Q: What does PBEsol on HSE06 geometries give for Mg incorporated on the Si sublattice paired with vanadium incorporated on the Si sublattice in 4H-silicon carbide (4H polytype, charge -2, spin 1/2, on the quasi-cubic site of Si and the quasi-cubic site of Si, about C1 symmetry, nucleus: Si with 4 C at 1.81 to 1.91 Å, 3.1 Å from the atom with the most spin) (remark: the isotropic part lacks core polarization)?
A: The isotropic ²⁹Si hyperfine coupling a is -40.2 MHz and the axial ²⁹Si hyperfine coupling b (A∥ = a + 2b) is -1.54 MHz.

Task: estimate the r2SCAN on HSE06 geometries result for the (Pt<sub>Si</sub> + Li<sub>i</sub>) complex in diamond cubic silicon (space group #227) (charge 0, spin 1/2, about C1 symmetry, nucleus: Si with 4 Si at 2.35 to 2.36 Å, 5.96 Å from the atom with the most spin, mean of 2 alike) (remark: the ground state is unsure; the isotropic part lacks core polarization).
Answer: isotropic ²⁹Si hyperfine coupling a -29.6 MHz and axial ²⁹Si hyperfine coupling b (A∥ = a + 2b) -4.11 MHz